First-principles data

Q: What does r2SCAN+rVV10 give for polar orthorhombic (Pca21) Hf0.5Zr0.5O2 with Ce on 6.25% of the cation sites ((001) film at +2% biaxial strain, one quasi-random Hf15Zr15Ce2O64 cell)?
A: The volume per cation site is 34.95 Å³, the mean polar displacement of the anions from their fluorite sites is 0.257 Å and the mean in-plane stress (positive if tensile) is 8.1 GPa.

Task: estimate the r2SCAN+rVV10 result for rock salt AlN with Y on 16.7% of the cation sites (stress-free, one quasi-random Al40Y8N48 cell).
Answer: volume per cation site 18.90 Å³

Q: What does r2SCAN+rVV10 give for wurtzite AlN containing 16.7 at.% lutetium relative to total cations ((0001) layer, -2% biaxial strain, one quasi-random Al40Lu8N48 structure, lowest polarization-inversion path found with no constraint on the path, 48 formula units)?
A: The volume per cation site (at the transition state) is 22.60 Å³, the c/a ratio (at the transition state) is 1.681 and the theoretical band gap (at the transition state) is 3.65 eV.

Task: estimate the r2SCAN+rVV10 result for the polar Pca2₁ phase of ZrO2 with 6.25 cat.% Ti ((001) film, biaxial strain ε = 0%, one quasi-random cation arrangement in a Zr30Ti2O64 cell).
Answer: volume per cation site 33.62 Å³, mean polar displacement of the anions from their fluorite sites 0.279 Å and mean in-plane stress (positive if tensile) -0.1 GPa

Task: estimate the r2SCAN+rVV10 result for Ca/Hf co-substituted wurtzite AlN with cation-site fractions of 12.5% Ca and 12.5% Hf (zero external stress, single Al36Ca6Hf6N48 SQS cell, lowest-lying free (unconstrained) switching path found, 48-f.u. cell).
Answer: volume per cation site (at the transition state) 23.59 Å³, c/a ratio (at the transition state) 1.558 and theoretical band gap (at the transition state) 2.58 eV

Q: What does r2SCAN+rVV10 give for the polar Pca2₁ phase of ZrO2 with 3.12 cat.% Te (no applied stress, one quasirandom Zr31TeO64 supercell, single-domain homogeneous reversal by way of the T phase (P4_2/nmc))?
A: The volume per cation site (at the transition state) is 34.14 Å³ and the theoretical band gap (at the transition state) is 3.68 eV.

Q: What does r2SCAN+rVV10 give for cation-codoped polar orthorhombic ZrO2 containing Zn (3.12% of cation sites) and Mo (3.12% of cation sites) (relaxed lattice parameters and positions (zero stress), one Zr30ZnMoO64 SQS, no configurational averaging)?
A: The volume per cation site is 33.79 Å³ and the mean polar displacement of the anions from their fluorite sites is 0.279 Å.

Q: What does r2SCAN+rVV10 give for polar o-HfO2 with 3.12% of the cations replaced by Sr and 1.56% of the O sites left vacant as compensation (biaxially strained (+3%) (111) film, single Hf31SrO63 SQS, coherent polarization reversal by exchange of the polar and nonpolar spacer layers)?
A: The volume per cation site (at the transition state) is 35.71 Å³ and the theoretical band gap (at the transition state) is 4.34 eV.

Q: What does r2SCAN+rVV10 give for wurtzite Al0.67Sc0.33N containing 8.33 at.% boron relative to total cations ((0001) film, biaxial strain ε = 0%, one quasi-random cation arrangement in an Al28Sc16B4N48 cell)?
A: The volume per cation site is 22.43 Å³, the c/a ratio is 1.516, the mean internal parameter u is 0.4027 and the mean in-plane stress (positive if tensile) is 0.0 GPa.

Task: estimate the r2SCAN+rVV10 result for HfO2 (polar orthorhombic, No. 29) doped with Al on 6.25% of cation sites and F on 3.12% of anion sites (relaxed lattice parameters and positions (zero stress), one Hf30Al2O62F2 SQS, no configurational averaging).
Answer: volume per cation site 32.96 Å³ and mean polar displacement of the anions from their fluorite sites 0.255 Å

Q: What does r2SCAN+rVV10 give for (Zn, W) co-doped layered hexagonal AlN with 25% Zn and 8.33% W on the cation sites, layers held flat (relaxed lattice parameters and positions (zero stress), one Al32Zn12W4N48 SQS, no configurational averaging) (remark: an electronic state is unsure)?
A: The volume per cation site is 20.84 Å³, the c/a ratio is 1.285 and the net spin moment of the cell (from a start with parallel spins) is 1 μB.

Task: estimate the r2SCAN+rVV10 result for wurtzite GaN with Mg on 6.25% of the cation sites and compensating vacancies on 2.08% of the N sites (stress-free, one quasi-random Ga45Mg3N47 cell).
Answer: volume per cation site 22.95 Å³, c/a ratio 1.623 and mean internal parameter u 0.3769

Task: estimate the r2SCAN+rVV10 result for polar orthorhombic (Pca21) Hf0.5Zr0.5O2 with Sn on 12.5% of the cation sites (stress-free, one quasi-random Hf14Zr14Sn4O64 cell, uniform polarization reversal with oxygen crossing the cation planes, through Pbcm).
Answer: volume per cation site (at the transition state) 32.65 Å³ and theoretical band gap (at the transition state) 4.33 eV

Task: estimate the r2SCAN+rVV10 result for wurtzite AlN with In on 33.3% of the cation sites ((0001) film at +2% biaxial strain, one quasi-random Al32In16N48 cell, uniform polarization reversal through the layered hexagonal structure).
Answer: volume per cation site (at the transition state) 22.39 Å³, c/a ratio (at the transition state) 1.430 and theoretical band gap (at the transition state) 2.08 eV

Q: What does r2SCAN+rVV10 give for Hf0.5Zr0.5O2 (polar orthorhombic, No. 29) doped with Ga on 6.25% of cation sites and F on 3.12% of anion sites (zero external stress, single Hf15Zr15Ga2O62F2 SQS cell, concerted ferroelectric switching by O migration across the cation layers via Pbcm)?
A: The volume per cation site (at the transition state) is 32.56 Å³ and the theoretical band gap (at the transition state) is 4.64 eV.

Task: estimate the r2SCAN+rVV10 result for orthorhombic Pca2₁ ZrO2 (biaxial strain +2% in the (111) film plane, domain-wall-free polarization switching through the t-phase).
Answer: volume per cation site (at the transition state) 34.50 Å³ and theoretical band gap (at the transition state) 4.62 eV

Task: estimate the r2SCAN+rVV10 result for antipolar o-HfO2 (Pbca) with 3.12% Mg cation substitution compensated by 1.56% vacancies on the O sublattice (lattice-matched to the polar phase's (111) plane under -3% biaxial strain, own minimum-energy orientation, cation disorder from a single Hf31MgO63 SQS).
Answer: volume per cation site 31.88 Å³ and mean in-plane stress (positive if tensile) -12.2 GPa

Q: What does r2SCAN+rVV10 give for wurtzite Al0.67Sc0.33N containing 2.08 at.% indium relative to total cations (zero external stress, single Al31Sc16InN48 SQS cell, lowest-lying free (unconstrained) switching path found, 48-f.u. cell)?
A: The volume per cation site (at the transition state) is 23.36 Å³, the c/a ratio (at the transition state) is 1.502 and the theoretical band gap (at the transition state) is 3.11 eV.

Q: What does r2SCAN+rVV10 give for AlN:Sc (25 cat%), layered hexagonal structure with the layers fixed flat (relaxed lattice parameters and positions (zero stress), one Al36Sc12N48 SQS, no configurational averaging)?
A: The volume per cation site is 21.18 Å³ and the c/a ratio is 1.252.

Task: estimate the r2SCAN+rVV10 result for polar orthorhombic (Pca21) Hf0.5Zr0.5O2 ((111) film at -1% biaxial strain, one quasi-random Hf16Zr16O64 cell, uniform polarization reversal with oxygen crossing the cation planes, through Pbcm).
Answer: volume per cation site (at the transition state) 32.51 Å³ and theoretical band gap (at the transition state) 4.69 eV

Task: estimate the r2SCAN+rVV10 result for tetragonal P42/nmc ZrO2 with La and Nb substituting 6.25% and 6.25% of the cations, respectively (lattice-matched to the polar phase's (001) plane under -2% biaxial strain, own minimum-energy orientation, cation disorder from a single Zr28La2Nb2O64 SQS).
Answer: volume per cation site 33.94 Å³ and mean in-plane stress (positive if tensile) -3.4 GPa

Q: What does r2SCAN+rVV10 give for monoclinic (P21/c) Hf0.5Zr0.5O2 with Er on 6.25% of the cation sites and compensating vacancies on 1.56% of the O sites (clamped to the polar phase's (001) plane at 0% biaxial strain, in its own lowest orientation, one quasi-random Hf15Zr15Er2O63 cell)?
A: The volume per cation site is 34.79 Å³ and the mean in-plane stress (positive if tensile) is -1.1 GPa.

Q: What does r2SCAN+rVV10 give for t-phase HfO2 (P42/nmc) with 6.25% In (cation-site basis) and 1.56% compensating O vacancies (O-site basis) (lattice-matched to the polar phase's (001) plane under 0% biaxial strain, own minimum-energy orientation, cation disorder from a single Hf30In2O63 SQS) (remark: the tetragonal cell is distorted, and is tetragonal only on average)?
A: The volume per cation site is 33.39 Å³ and the mean in-plane stress (positive if tensile) is 0.6 GPa.

Q: What does r2SCAN+rVV10 give for Zn/V co-substituted wurtzite AlN with cation-site fractions of 33.3% Zn and 16.7% V (relaxed lattice parameters and positions (zero stress), one Al24Zn16V8N48 SQS, no configurational averaging)?
A: The volume per cation site is 21.96 Å³, the c/a ratio is 1.599 and the mean internal parameter u is 0.3812.